Computed values

When SnGeSi₂O₈ (C2, no. 5) is calculated with PBE, the avg. distance from Ge to its 4 NNs is 1.758 angstrom and the avg. distance from Sn to its 4 NNs is 1.952 angstrom.